formula & symmetry & system & theory & result \\
\hline
Cl3InMg & Pnma, No. 62 & gap: G0W0, wavelength: 230, thickness: 500 & G0W0@r²SCAN & calculated band gap by G0W0 to which the spectrum is moved 3.86 eV; calculated band gap by G0W0 3.86 eV \\
Cs2O3Sn2 & I4/mmm, No. 139 & gap: G0W0, wavelength: 589, thickness: 500 & G0W0@r²SCAN & calculated band gap by G0W0 to which the spectrum is moved 3.34 eV \\